Computed values

BiSbCl8 [P2]
functional: rev-vdW-DF2
formation energy: -0.90 eV/atom

CdGa2ZrO6 [C2/c]
functional: r2SCAN meta-GGA
formation energy: -2.38 eV/atom

(H3O)LiSO4 [Pna2_1]
functional: r2SCAN meta-GGA
formation energy: -1.45 eV/atom

scheelite holmium vanadate
functional: r2SCAN meta-GGA
formation energy: -3.30 eV/atom

ZrV2S5 [P-1]
functional: r2SCAN+rVV10
formation energy: -1.39 eV/atom

Li5Fe4Co2As6 [P2]
functional: r2SCAN meta-GGA
formation energy: -0.42 eV/atom

Gd16O21 [R3]
functional: r2SCAN meta-GGA
formation energy: -3.47 eV/atom

Sc2Ge5 [R-3m]
functional: r2SCAN meta-GGA
formation energy: -0.41 eV/atom

TiSi2N4 [R-3m]
functional: r2SCAN meta-GGA
formation energy: -1.30 eV/atom

Ba2MnTaO6 [P4_2/mmc]
functional: r2SCAN meta-GGA
formation energy: -3.01 eV/atom

ZnSnSiO5 [Cmme]
functional: r2SCAN+rVV10
formation energy: -2.13 eV/atom

W2CuSn [Pm]
functional: r2SCAN meta-GGA
formation energy: 0.09 eV/atom

MgReN3 [Fmmm]
functional: r2SCAN meta-GGA
formation energy: -0.15 eV/atom

CaPdO3 [Cmcm]
functional: r2SCAN meta-GGA
formation energy: -1.68 eV/atom

NbMoMn3P5 [Pnma]
functional: r2SCAN+rVV10
formation energy: -0.71 eV/atom

SrAu4S3 [P2_1/m]
functional: r2SCAN meta-GGA
formation energy: -0.68 eV/atom